Calculated properties

RuCo₂Ni₂Al₅ (010) surface (space group #38), 8.0 Å film
functional: DFT (PBEsol)
magnetic moment: 0.0 μB per atom

MnGaGe (space group I4/mmm), (100) surface, 7.8 Å film
functional: DFT (LDA)
magnetic moment: 1.0 μB per atom

NaPrO₂ (001) surface (space group #141), 5.4 Å film
functional: r2SCAN+SOC
magnetic moment: 0.5 μB per atom

CoPd₅ (space group #65)
functional: DFT (r2SCAN)
magnetic moment: 0.6 μB per atom

K₂NiO₂ (110) surface (space group #139), 5.5 Å film
functional: hybrid DFT (HSE06)
magnetic moment: 0.4 μB per atom

MnCu2Zn6 (space group C2/m), (010) surface, 3.8 Å film
functional: vdW-DF-cx
remark: not the ground state
magnetic moment: 0.4 μB per atom

WVO₄ (010) surface (space group #31), 9.4 Å film
functional: r2SCAN+rVV10
remark: doubtful: the k-mesh, or the interpolation on it, may be too coarse
magnetic moment: 0.2 μB per atom

Fe3Pt2Pd (space group P4/mmm), (110) surface, 7.6 Å film
functional: DFT (r2SCAN)
magnetic moment: 1.8 μB per atom

Mn₃Ga₂Al₂ (100) surface (space group #12), 12.1 Å film
functional: DFT (LDA)
magnetic moment: 1.2 μB per atom

Ti₃MnO₈ (space group #8)
functional: DFT (PBEsol)
magnetic moment: 0.2 μB per atom

GdSbO₄ (space group #13)
functional: DFT (r2SCAN)
magnetic moment: 1.2 μB per atom

L21 Zr₂TiAl (110) surface, 4.8 Å film
functional: DFT (PBEsol)
magnetic moment: 0.0 μB per atom